DFT results

Crystal, Theory, Remark, Energy of the substitutional Br above the most stable state of Br there [eV], Energy of the pair of substitutional Br and a vacancy on Rh sites above the most stable state of Br there [eV], Energy of the Br interstitial or interstitialcy above the most stable state of Br there [eV]
Br diffusion along the Σ11 (113)[1-10] symmetric tilt grain boundary in fcc Rh, DFT-PBEsol, the same calculation in r2SCAN missed its lab check, 0.00, 0.68, 2.81